First-principles data

| crystal | symmetry | system | method | result |
|---|---|---|---|---|
| orthorhombic Mn-Fe-Pt-Co compound MnFePtCo5 | Pmmm | - | LAK | calculated band gap 0.00 eV |
| tetragonal lead strontium titanium oxide (PbSrTi2O6) | P4mm | -1.5% uniaxial strain along [110] | PET-OMAD-S+D3(BJ) (machine-learned potential) | energy relative to the unstrained cell 2.111 meV/atom; uniaxial stress, positive in tension -3.899 GPa |